Calculations on Ba₇IrB₆O₁₈ (space group R3̄, #148) with r2SCAN meta-GGA yield an isochoric specific heat at 298 K of 0.368 J/(g K).
Calculations on tau-manganese aluminum (T = 600 K) with r2SCAN meta-GGA yield a frequency below which heat is carried (50%) of 148 cm-1 and a frequency below which heat is carried (90%) of 268 cm-1.
With r2SCAN meta-GGA, we obtain for Cr₅CsS₈ (space group C2/m, #12) a theoretical band gap of 1.27 eV.
Calculations on lithium indium tungstate (space group C2/c, #15) (T = 600 K) with r2SCAN meta-GGA yield a lattice thermal conductivity (a) of 2.0 W/(m K), a lattice thermal conductivity (b) of 1.5 W/(m K) and a lattice thermal conductivity (c) of 2.9 W/(m K).